## AlSe in R-3m
HSE06+D3(BJ) results
computed band gap: 1.61 eV

## TiNb7Al4C4 in P3m1, Ge substituting for C (site 2 of 4), 6.25% Ge
HISS results
DOS near E$_F$ (about ±0.4 eV): 0.275 states/eV per atom

## Ag2SnTe3 in Cmc21, (110) surface, 6.7 Å film
r²SCAN results
computed band gap: 0.89 eV
lab value: bulk Ag2SnTe3 (phase not stated): band gap 0.08 eV (electrical)

## PdGa$_5$ in I4/mcm, neutral N$_{i}$ defect, 24-atom supercell
BEEF-vdW results
DOS near E$_F$ (about ±0.4 eV): 0.255 states/eV per atom

## ordered Hf$_{0.5}$Ti$_{0.5}$As$_{0.5}$P$_{0.5}$(11-20) slab in P-3m1, thickness t = 3.6 Å
HSE06 results
DOS near E$_F$ (about ±0.2 eV): 0.343 states/eV per atom

## Au$_8$Cu(001) slab in I4/mmm, thickness t = 5.9 Å
HSE06 results
remark: doubtful
E$_{vac}$ − E$_F$: 4.90 eV

## CoNi(0001) slab in R-3m, thickness t = 8.0 Å
vdW-DF-C09 results
magnetic moment per atom: 1.15 μB/atom

## YMn3Al2Ga2O12 in C2/m, no. 12
DD-RSH-CAM results
remark: not the ground state
magnetic moment per atom: 0.60 μB/atom

## Sc$_2$CuGa$_3$(11-20) slab in P3m1, thickness t = 6.3 Å
PBEsol results
DOS near E$_F$ (about ±0.2 eV): 0.851 states/eV per atom

## T′-phase La$_2$CuO$_4$, Br$_{O}$ defect (4-fold site), 25% Br-doped
PBEsol results
⟨d⟩ from the doped site to its 4 NNs: 3.146 Å
relative variation of the volume per atom: 21.18 %

## In2AuCoSb2 in R-3m, (11-20) surface, 4.4 Å film
r²SCAN results
DOS near E$_F$ (about ±0.2 eV): 0.507 states/eV per atom

## CoNi$_3$Si$_8$ in Cmmm, neutral v$_{Ni}$ defect (site 2 of 2), supercell size: 24 atoms, reference: pure elements
PBEsol results
formation energy: 2.60 eV

## ordered MoS$_{1.25}$Se$_{0.75}$ in P3m1
r²SCAN+D3(BJ) results
a-axis length: 3.219 Å
lattice constant c: 25.16 Å

## In$_2$GaAl$_3$N$_6$ in Pm, neutral v$_{In}$ defect (site 2 of 2), 24-atom supercell
HSE06 results
computed energy gap between occupied and unoccupied states: 0.757 eV
M$_{tot}$ per cell: 3 μB
largest single-site spin moment (m$_{max}$): 0.577 μB

## IrNi in R-3m
r²SCAN results
DOS near E$_F$ (about ±0.4 eV): 1.349 states/eV per atom

## SrNi$_4$O$_8$ in R-3m
N12 results
DOS near E$_F$ (about ±0.4 eV): 0.649 states/eV per atom
electron spin polarization in an energy window around E$_F$: 47.03 %
largest single-site spin moment (m$_{max}$): 0.952 μB